DFT results

| compound | symmetry | theory | result |
|---|---|---|---|
| monoclinic O<sub>6</sub>OsRb<sub>5</sub> | C2/m, No. 12 | r2SCAN shifted to the HSE06 gap | calculated onset above band gap 0.06 eV; onset of direct absorption at 10 per μm 1.41 eV; direct absorption at 589 nm 0.00 per μm; efficiency of an ideal solar cell 0.5 μm thick by direct absorption 13.1 % |
| trigonal AlBaIrO<sub>6</sub> | P312, No. 149 | r2SCAN shifted to the HSE06 gap | calculated onset above band gap 0.02 eV; onset of direct absorption at 10 per μm 1.30 eV; direct absorption at 589 nm 5.0 per μm; efficiency of an ideal solar cell 0.5 μm thick by direct absorption 32.4 % |
| monoclinic MnO<sub>6</sub>OsRa | C2, No. 5 | r2SCAN+U shifted to the HSE06 gap | calculated onset above band gap 0.01 eV; onset of direct absorption at 10 per μm 1.59 eV; efficiency of an ideal solar cell 0.5 μm thick by direct absorption 29.1 % |
| orthorhombic Br<sub>7</sub>K<sub>2</sub>RbSn<sub>2</sub> | Imm2, No. 44 | r2SCAN+rVV10 shifted to the HSE06 gap | calculated onset above band gap 0.00 eV; onset of direct absorption at 10 per μm 2.63 eV; direct absorption at 589 nm 0.00 per μm; efficiency of an ideal solar cell 0.5 μm thick by direct absorption 16.2 % |
| AgGa4Te7 | Pmn21 | r2SCAN+rVV10 shifted to the HSE06 gap | calculated onset above band gap 0.18 eV; onset of direct absorption at 10 per μm 0.73 eV; efficiency of an ideal solar cell 0.5 μm thick by direct absorption 12.1 % |
| K3HgF6 | P21/c | r2SCAN shifted to the HSE06 gap | calculated onset above band gap 0.08 eV; onset of direct absorption at 10 per μm 3.81 eV; direct absorption at 589 nm 0.00 per μm; efficiency of an ideal solar cell 0.5 μm thick by direct absorption 10.3 % |
| triclinic C<sub>10</sub>H<sub>15</sub>ClN<sub>4</sub>OSZn | P-1, No. 2 | r2SCAN+rVV10 shifted to the HSE06 gap | calculated onset above band gap 0.07 eV; onset of direct absorption at 10 per μm 2.80 eV; direct absorption at 589 nm 0.00 per μm; efficiency of an ideal solar cell 0.5 μm thick by direct absorption 6.8 % |
| triclinic C<sub>18</sub>H<sub>20</sub>N<sub>2</sub>O<sub>14</sub>S<sub>2</sub> | P-1, No. 2 | r2SCAN+rVV10 shifted to the HSE06 gap | calculated onset above band gap 1.39 eV; onset of direct absorption at 10 per μm 4.26 eV; direct absorption at 589 nm 0.00 per μm; efficiency of an ideal solar cell 0.5 μm thick by direct absorption 1.2 % |